Crystal & Case & Functional & Remark & Energy of the same dissociation (from the separated reactants to its lowest product found, which may be bonded otherwise than in the equation) [eV] \\
\hline
bare Ge(100), with buckled dimers (p(2×2)) & etch step CF4(g) → CF3 (on 1 Ge) + F (on 1 Ge) (CF4 breaking its C-F bond), 1.28 nm² cell & RPBE//r²SCAN+rVV10 & not checked against measurements & -1.05 \\